Computed values

With mBEEF, we obtain for Pd2Se3 (R-3m) (at 1 GPa) a near-Fermi-level density of states (DOS, window half-width ≈ 0.2 eV) of 0.516 states/eV per atom.
Calculations on F (Fmmm) with r2SCAN+D3(BJ) yield a calculated min. direct gap of 2.952 eV.
Calculations on wurtzite-derived Mg2PN3 with RS-DDH yield a strong-absorption edge at α = 10 × 10⁴ cm⁻¹ of 7.017 eV, a reflectance at 589 nm of 9.858 %, a refractive index at a wavelength of 589 nm of 1.915, an extinction coefficient κ (λ = 589 nm) of 0.000, a refractive index at a wavelength of 193 nm of 2.321 and an extinction coefficient κ (λ = 193 nm) of 0.002.
With evGW0@r2SCAN, we obtain for Al2Se3 (Pna21) (+0.8% uniaxial strain along [100]) a calculated min. direct gap of 2.088 eV. Measurements on unstrained Al2Se3 (defect wurtzite, P63mc) find a band gap of 3.1 eV (300 K).
Calculations on SnGaFeZr6 (P-6) ((0001) plane strained biaxially by -2%) with LAK yield a near-Fermi-level density of states (DOS, window half-width ≈ 0.2 eV) of 1.100 states/eV per atom.
Calculations on RuYPO (P4/nmm) ((001) plane strained biaxially by -1%) with r²SCAN yield a strain along the (001) plane normal of 1.140 %.
Calculations on Ti4CoNiAl5 (Pm) (-1% biaxial strain in the (010) plane) with r²SCAN yield a volume of 15 Å3/atom.
Calculations on Ge3Pb5 (Fmm2) with HSE06 yield a near-Fermi-level density of states (DOS, window half-width ≈ 0.2 eV) of 0.173 states/eV per atom.